- freestanding (11-20)-oriented film of wurtzite AlN (P63mc, 16 cation layers thick), clean surface: r²SCAN+rVV10 (remark: this method missed its lab check) deviation of the cation interplanar spacing d_1,2 from its bulk value (planes indexed from the surface, averaged over the two film surfaces) -15.0 %, deviation of the cation interplanar spacing d_2,3 from its bulk value (planes indexed from the surface, averaged over the two film surfaces) 3.9 %, deviation of the cation interplanar spacing d_3,4 from its bulk value (planes indexed from the surface, averaged over the two film surfaces) -1.0 %, deviation of the cation interplanar spacing d_4,5 from its bulk value (planes indexed from the surface, averaged over the two film surfaces) 0.4 %, deviation of the cation interplanar spacing d_5,6 from its bulk value (planes indexed from the surface, averaged over the two film surfaces) -0.1 %, deviation of the cation interplanar spacing d_6,7 from its bulk value (planes indexed from the surface, averaged over the two film surfaces) 0.0 %
- dissociation of adsorbed BH3 to adsorbed BH2 and H on Rh(111) with 1.3 preadsorbed acetylacetonate ligands per nm², 1.57 nm² cell, acac: acetylacetonate: harmonic transition-state theory on RPBE//rev-vdW-DF2 log₁₀ of the forward rate constant kf (s⁻¹) at 200 °C 13.0, log₁₀ of the forward rate constant kf (s⁻¹) at 300 °C 13.1, log₁₀ of the forward rate constant kf (s⁻¹) at 400 °C 13.1
- aqueous GeH2(SiH3)-SiH3 + HF + H3O⁺ reaction (Ge–Si cleavage, SiGe cluster model), direct mechanism with no adduct intermediate, 3 additional explicit waters, preformed etchant complex at 1 mol/L: ωB97M-V/C-PCM//B3LYP-D4 (remark: this method missed its lab check; the change with temperature is unreliable; ωB97M-V's barriers for Ge and SiGe are far above those from measured etch rates) log10 k (Eyring, per bond, k in s⁻¹, 80 °C, 1 M preassociated etchant) -28.1
- InGaZnO4 (amorphous, low density, 5.53 g/cm³), H atom (neighbours Ga at 1.58 Å (which has 3 O); nearest O at 2.76 and 2.87 Å) at an O vacancy holding one H (charge -1; as H on metal; the missing O was bonded to 2 In and 1 Ga; nearest metals Ga at 2.0 Å, In at 2.6 Å, In at 2.9 Å, Ga at 2.9 Å and Zn at 3.3 Å): DFT (r2SCAN) (remark: such values missed their lab check, which had only other elements; a learned potential made the glass; metals trap two of the electrons, and in HSE06 such forms are almost never as stable as charge +1) ²H quadrupole coupling constant C_Q 0.066 MHz, electric field gradient asymmetry parameter 0.13
- ScSi (Cmcm), off-center Si on Sc's site: r²SCAN + dilute-defect thermodynamics (remark: not checked against measurements) effective defect formation energy in the stoichiometric compound at low temperature 2.97 eV
- Si, substitutional Zn atom (Zn_Si), charge -1, spin 1/2, about Cs symmetry, nucleus: Si with 4 Si at 2.36 Å, 5.94 Å from the atom with the most spin, mean of 2 alike: DD-PBE0 on HSE06 geometries net unpaired spin inside the atomic Voronoi polyhedron 0.030 electrons
- bare W(110) slab, tetrakis(tert-butoxo)hafnium adsorbed on a full inhibitor layer of pyridine (bound by pyridine → C5H4N* + ½ H2; 4.7 per nm²), 1.48 nm² periodic slab model: r²SCAN+rVV10 (remark: not checked against measurements) ΔE_ads for the molecularly adsorbed state (negative = stable) -0.94 eV
- the gas-phase reaction Te(NEt2)2 → Te(NHEt)(NEt2) + C2H4: r²SCAN-D4//PBE0-D3(BJ) (remark: not checked against measurements) one-step enthalpy of the transition state relative to the reactants at 298 K 233.3 kJ mol⁻¹